First-principles data

Within transition-state theory on RPBE//r2SCAN+rVV10, the etch step (*O)2SiF2 + CHF3(g) → (*O)SiF3 + *OCHF2 (CHF3 breaking the Si-O back bond) on α-quartz SiO2(0001) surface with 9.7 geminal OH groups per nm² (in-plane cell area of 1.44 nm²) (remark: r2SCAN+rVV10 missed its lab check on barriers) is found to have a log10 of the rate of crossing the barrier in s⁻¹ (from the gas at 1 Torr, per free site, 25 °C) of -64.2, a log10 of the rate of crossing the barrier in s⁻¹ (from the gas at 1 Torr, per free site, 250 °C) of -36.6 and a log10 of the rate of crossing the barrier in s⁻¹ (from the gas at 1 Torr, per free site, 600 °C) of -21.6.
Within transition-state theory on rev-vdW-DF2//r2SCAN+rVV10, the reaction Si3H8(g) → SiH(SiH3)2* + H* (dissociative adsorption) at the two atoms of the upper terrace's last dimer (bare Si and bare Si) on stepped silicon (001)-(2×1) surface, rebonded SB edge structure, all other surface sites capped by H (surface supercell of 4.73 nm²) (remark: r2SCAN+rVV10 missed its lab check on barriers) is found to have a log10 of the rate of crossing the barrier in s⁻¹ (from the gas at 1 Torr, per free site, 400 °C) of 2.0, a log10 of the rate of crossing the barrier in s⁻¹ (from the gas at 1 Torr, per free site, 600 °C) of 1.8, a log10 of the rate of crossing the barrier in s⁻¹ (from the gas at 1 Torr, per free site, 800 °C) of 1.6, a log10 of the rate of crossing the barrier in s⁻¹ (from the gas at 1 Torr, per free site, 1000 °C) of 1.6, a log10 of the rate constant of crossing the barrier in s⁻¹ (from the adsorbed state, 400 °C) of 10.3 and a log10 of the rate constant of crossing the barrier in s⁻¹ (from the adsorbed state, 600 °C) of 10.7.
The ligand transfer F* + AlCl(CH3)2 → CH3* + AlFCl(CH3), which hands CH3 to a top Zr atom (originally bonded to 5 F and 3 O) on m-ZrO2(-111) fluorinated to 18.0 F per nm² (cell area 1.33 nm²) was studied in transition-state theory on HSE06-D3(BJ)//r2SCAN+rVV10 (remark: r2SCAN+rVV10 missed its lab check on barriers; a higher saddle may lie on the way; a lower path may exist; the barrier may be largely the molecule's release from another site; the products lie above the transition state; the starting site has a lower form; the surface is metastable, as it has a lower form), where its log10 of the rate of crossing the barrier in s⁻¹ (from the gas at 1 Torr, per free site, 350 °C) equals 1.0, its log10 of the rate constant of crossing the barrier in s⁻¹ (from the adsorbed state, 150 °C) equals -3.0, its log10 of the rate constant of crossing the barrier in s⁻¹ (from the adsorbed state, 250 °C) equals -0.2 and its log10 of the rate constant of crossing the barrier in s⁻¹ (from the adsorbed state, 350 °C) equals 1.7.
The ligand transfer F* + B(CH3)3 → CH3* + BF(CH3)2, which hands CH3 to a top Hf atom (originally bonded to 5 F and 3 O) on fluorinated monoclinic HfO2(-111), with 18.3 F per nm² (1.31 nm² cell) was studied in transition-state theory on HSE06-D3(BJ)//r2SCAN+rVV10 (remark: r2SCAN+rVV10 missed its lab check on barriers; the starting site has a lower form; the surface is metastable, as it has a lower form), where its log10 of the rate of crossing the barrier in s⁻¹ (from the gas at 1 Torr, per free site, 150 °C) equals -11.9, its log10 of the rate of crossing the barrier in s⁻¹ (from the gas at 1 Torr, per free site, 250 °C) equals -9.7, its log10 of the rate of crossing the barrier in s⁻¹ (from the gas at 1 Torr, per free site, 350 °C) equals -8.2, its log10 of the rate constant of crossing the barrier in s⁻¹ (from the adsorbed state, 150 °C) equals -5.2, its log10 of the rate constant of crossing the barrier in s⁻¹ (from the adsorbed state, 250 °C) equals -2.2 and its log10 of the rate constant of crossing the barrier in s⁻¹ (from the adsorbed state, 350 °C) equals -0.1.